{"formula": "SrGe₂V₂O₈", "sg": "P3̄c1", "xc": "r2SCAN", "net magnetic moment μ [Bohr magnetons per atom]": 0.31}
{"formula": "ordered Mg₀.₅Zn₀.₅O", "sg": "I4₁/amd", "case": "uniaxial [100] strain of -0.5%", "xc": "PBEsol", "remark": "without LO-TO splitting", "highest phonon wavenumber at q = 0 (without LO–TO splitting) [1/cm]": 490}
{"formula": "ordered Sn₀.₂₅Ge₀.₃₇₅Si₀.₃₇₅", "sg": "Cm", "case": "uniaxial [001] strain of +1.6%", "xc": "PBE", "strain energy [meV atom⁻¹]": 1.790, "longitudinal stress in uniaxial tension (+) or compression (−) [GPa]": 1.479}
{"formula": "ordered Si₀.₈₇₅Ge₀.₁₂₅", "sg": "P4̄3m", "xc": "HSE06@PBE", "calculated band gap [eV]": 0.95}